Calculated properties

At the HSE06 level, the calcium-boron pair (CaGa–BGa) in wurtzite gallium(III) nitride (charge 0, spin 1/2, about Cs symmetry, nucleus: Ga with 4 N at 1.92 to 2.02 Å, 5.25 Å from the atom with the most spin, mean of 2 alike) (remark: the isotropic part lacks core polarization) shows a principal ⁶⁹Ga hyperfine value (smallest in size) of -7.13 MHz, a principal ⁶⁹Ga hyperfine value (middle in size) of -9.13 MHz and a principal ⁶⁹Ga hyperfine value (largest in size) of -9.18 MHz.